First-principles data

crystal & symmetry & case & method & remark & defect formation enthalpy ΔH$_f$ [eV] \\
\hline
Ti2Se3 & P-31c & neutral Ti vacancy (site 1 of 3), 40-atom cell, Ti-rich & PET-MAD-S 1.6 (machine-learned potential) & - & 2.75 \\
IrLaPSi & P4/nmm, #129 & point defect v$_{\mathrm{P}}^{0}$, 32-atom supercell, referenced to the pure elements & DFT-HSE06 & doubtful: it includes the strain energy of another functional's geometry & 1.80 \\
Ga4AlSb5 & Cm & neutral Ga vacancy (site 3 of 4), 30-atom cell, from the pure elements & DFT (LDA) & doubtful: it includes the strain energy of another functional's geometry & 2.26 \\
BaITe & C2/m, #12 & point defect v$_{\mathrm{I}}^{0}$, 30-atom supercell, referenced to the pure elements & PET-MAD-S 1.6 (machine-learned potential) & - & 2.49 \\
Br$_3$ClPdTl$_2$ & Amm2, #38 & point defect v$_{\mathrm{Tl}}^{0}$, 28-atom supercell, referenced to the pure elements & DFT-r2SCAN & - & 2.47 \\
Pd$_3$PtSe$_8$ & C2/m, #12 & point defect Pt$_{\mathrm{i}}^{0}$, 36-atom supercell, referenced to the pure elements & DFT-HSE06 & doubtful: it includes the strain energy of another functional's geometry & 0.01 \\
Hf$_2$Pt$_2$Sc & P4/mbm, #127 & point defect v$_{\mathrm{Sc}}^{0}$, 30-atom supercell, referenced to the pure elements & DFT-r2SCAN & - & 2.30 \\
AuLaN & P4/nmm, #129 & point defect v$_{\mathrm{Au}}^{0}$, 24-atom supercell, referenced to the pure elements & AM05 & doubtful: it includes the strain energy of another functional's geometry & 0.91 \\